DFT results

compound  symmetry  system  experiment  theory  remark  result
fcc Fe  Fm-3m  -1.5% uniaxial strain along [110]  unstrained Fe (fcc, Fm-3m): ordered moment 0.7 μB (for Fe, metastable fcc phase)  PBEsol  -  density of states within about 0.2 eV of the Fermi level 1.599 states/eV per atom; mean Fermi velocity 3.792 10⁵ m/s; spin polarisation near the Fermi level -7.56 %; largest spin moment on one atom 0.361 μB; energy relative to the unstrained cell 3.916 meV/atom; uniaxial stress, positive in tension -8.080 GPa
TiMo$_{2}$TaSi$_{4}$  Pmm2, orthorhombic  +1.2% biaxial strain in the (100) plane  -  PBEsol  doubtful  density of states within about 0.2 eV of the Fermi level 0.459 states/eV per atom; energy relative to the unstrained cell 3.649 meV/atom
TaRh  P4/nmm, tetragonal  -  -  rSCAN  -  density of states within about 0.2 eV of the Fermi level 0.850 states/eV per atom; mean Fermi velocity 3.901 10⁵ m/s
TaW$_{6}$Co  P4/mmm, tetragonal  -  -  HSE06  -  density of states within about 0.2 eV of the Fermi level 0.341 states/eV per atom; spin polarisation near the Fermi level 13.81 %; largest spin moment on one atom 2.046 μB